Simulation summary

With B1WC, we obtain for C2H2N2O (space group Pnma) (at 3 GPa) a theoretical energy gap of 5.09 eV.

With r2SCAN+D3(BJ), we obtain for C6H7NS3 (space group P2_1/m, No. 11) a theoretical energy gap of 1.51 eV.

Calculations on K2CdSnI6 (space group R3) (-2% biaxial strain in the (0001) plane) with MGGAC yield a theoretical energy gap of 1.86 eV.

Calculations on V3SrO8 (space group P2_1/m, No. 11) with r2SCAN yield a theoretical energy gap of 0.92 eV.

With GAM, we obtain for Au2TlKI4 (space group I222, No. 23) a theoretical energy gap of 2.70 eV.

Calculations on Pb2SBr2 (space group R-3m, No. 166) with evGW0@r2SCAN yield a theoretical energy gap of 2.38 eV.

Calculations on Bi2Fr9Sb (space group Immm, No. 71) (-2.25% biaxial strain in the (010) plane, other dimensions held) with HISS+SOC (remark: doubtful: the gap is so narrow that the bands may be crossed or inverted) yield a theoretical energy gap of 0.09 eV.

With TASK, we obtain for Al2In3N2Sb3 (space group R3m, No. 160) a theoretical energy gap of 0.00 eV.

Calculations on ZnCoMnMo (space group F-43m, No. 216) with TM yield a theoretical energy gap of 0.00 eV.

With PBE0+SOC, we obtain for C4H4TlI3N2 (space group P-1, No. 2) (+1.5% uniaxial strain along [010], other dimensions held) a theoretical energy gap of 3.41 eV.

Calculations on PtZrS4 (space group P2/m, No. 10) (+2% biaxial strain in the (100) plane, other dimensions held) with r2SCAN+D3(BJ) yield a theoretical energy gap of 0.89 eV.

With PBEsol, we obtain for NbPd2 (space group Immm) a theoretical energy gap of 0.00 eV.